Simulation summary

Within r2SCAN, Zr2Ir2InAl [P-6m2] is found to have a theoretical density of 11.07 g/cm³, an avg. NN distance rNN of 2.722 Å, an a-axis lattice constant of 4.593 Å, a unit cell dimension c of 5.820 Å and a mean bond length between the In site and its 11 nearest neighbours of 2.908 Å.
C4H8N10O8 [P-1] was studied in LDA (remark: doubtful), where its electron effective mass equals 4.51 m₀.
Within HSE06, In2SnS5 [P1] is found to have a calculated energy gap of 2.55 eV.
TiNi5 [Cmmm] was studied in LDA, where its calculated energy gap equals 0.00 eV.
Fe3Pt4Cu [P4/mmm] was studied in EAM (force field), where its incompressibility equals 209 GPa.
Within PBEsol+SOC, ZnCN2 [P6_3/mmc] (remark: doubtful) is found to have a directionally averaged hole effective mass (harmonic mean) of 1.428 m₀.
MgCuP [P4/nmm] was studied in r2SCAN, where its directionally averaged hole effective mass (harmonic mean) equals 0.195 m₀, its G_VRH equals 49.53 GPa, its VRH-averaged elastic modulus E equals 127.5 GPa, its C11 equals 190.6 GPa and its C12 equals 25.38 GPa.
Within HSE06, CO2 [Fm-3m] (remark: doubtful: it includes the strain energy of another functional's geometry) is found to have an energy difference ΔE with respect to the P42/mnm phase of 4284 meV atom⁻¹.
C7H9N [Fdd2] was studied in HSE06+D3, where its calculated energy gap equals 5.33 eV.
Within PBEsol, Cr3Mo3Ge2 [R32] is found to have a volume of 13.3 Å^3/atom.
Ta3Fe [Pm-3n] was studied in PBEsol, where its incompressibility equals 232 GPa.
smithsonite (ZnCO3) was studied in PBEsol, where its electron effective mass equals 0.67 m₀.
Within MACE-MPA-0 (machine-learned potential), Ca4AgO5 [I4/m] is found to have an enthalpy of formation of -2.51 eV/atom.
Within PBEsol, Fe5WSi4 [P4/mmm] is found to have an enthalpy of formation of -0.53 eV/atom.
Within LDA, Ba2PtIrSb2 [P-6m2] (remark: without LO-TO splitting) is found to have a highest optical phonon frequency at Γ of 202 cm-1.
TaAu3Ni [C2/c] was studied in r2SCAN, where its volume equals 16.1 Å^3/atom.